{"compound": "gas-phase reaction Ta(NH₂)₃I₂ + NH₃ → Ta(NH₂)₄I + HI", "method": "ωB97X-D3(BJ)", "distance between the Ta and I atoms of the reacting bond in the first reactant [Å]": 2.71, "Ta–I Mayer bond order in the first reactant (reacting bond)": 0.94, "Hirshfeld charge of Ta in the first reactant [e]": 0.64, "R_H–N (reacting bond in reactant 2) [Å]": 1.01, "H-N Mayer BO (reacting bond, reactant 2)": 1.00}
{"compound": "TaI₅ + BCl₃ → TaClI₄ + BCl₂I ligand-exchange transition state in the gas phase", "system": "step 1 of 2 on the singlet surface", "method": "ωB97X-D3(BJ)", "tantalum–iodine distance for the bond that the reaction cleaves [Å]": 2.74, "Mayer bond order of the reaction's scissile Ta–I bond": 0.95, "boron–chlorine distance for the bond that the reaction cleaves [Å]": 1.83, "Mayer bond order of the reaction's scissile B–Cl bond": 1.01, "Ta-Cl bond distance (bond that forms during the reaction) [Å]": 2.75, "Mayer bond order (MBO) of the Ta–Cl bond created during the reaction": 0.37}